Simulation summary

PBE+D3(BJ) gives Bi2Sb2SeTe5 [P2/m] a mean separation ⟨d⟩ between antimony and its 6 closest neighbors of 3.034 Å.

r2SCAN meta-GGA predicts that Mg3SbAs [Cmme, orthorhombic] has a mean separation ⟨d⟩ between antimony and its 6 closest neighbors of 2.850 Å.

DFT (PBEsol) gives Sn4InSb3Se10 [Pm, monoclinic] a mean separation ⟨d⟩ between antimony and its 6 closest neighbors of 2.883 Å and a mean separation ⟨d⟩ between indium and its 6 closest neighbors of 2.824 Å.

DFT (PBEsol) predicts that Ge2BiSbTe5 [Cm, monoclinic] has a mean separation ⟨d⟩ between antimony and its 6 closest neighbors of 3.045 Å and a mean separation ⟨d⟩ between bismuth and its 6 closest neighbors of 3.090 Å.

PBE+D3(BJ) gives Bi2InSbTe6 [Cm, monoclinic] a mean separation ⟨d⟩ between antimony and its 6 closest neighbors of 3.116 Å and a mean separation ⟨d⟩ between indium and its 6 closest neighbors of 3.040 Å.

DFT (PBEsol) gives Ta3SbO8F4 [Fmmm, orthorhombic] a mean separation ⟨d⟩ between antimony and its 6 closest neighbors of 1.961 Å.

PBE+D3(BJ) gives BiSb3SeTe5 [Cm, monoclinic] a mean separation ⟨d⟩ between antimony and its 6 closest neighbors of 3.057 Å.